crystal, symmetry, theory, remark, result
Sr2ZnN2 (110)/SrAs (10-10) stack, -, r2SCAN+rVV10, -, work of separation 0.972 J/m²; shortest distance across 2.59 Å; interface dipole -0.284 eV
ScB2 (11-20)/Y3GaO6 (110) stack, -, r2SCAN+rVV10, this method failed a lab check: work of separation, work of separation 2.71 J/m²
FeB-type hafnium monoboride, "Pnma, no. 62", r2SCAN+rVV10, -, work of adhesion to MgO(001) by r2SCAN+rVV10 1.23 J/m²
"junction between GaSb0.25P0.75 and GaP, coherently strained to (001)-oriented GaSb0.25P0.75", -, HSE06 + spin-orbit coupling, -, hole barrier from the first layer into the second 0.396 eV; calculated first layer's gap 1.57 eV; calculated second layer's gap 1.74 eV